- bare silicon (001) surface with a 2×1 reconstruction, band of the Ge-Si stretch of SiH bonded to two Cl and Ge (mixed with the skeletal bend at SiH bonded to two Cl and Ge; one mode per cell) at the reacting site after the step SiH2Cl2(g) → SiHCl2* + H* (at the two atoms of one dimer (bare Ge and bare Ge)), simulation cell of 2.4 nm²: rev-vdW-DF2 (remark: the product may have lower forms) harmonic frequency 338 cm⁻¹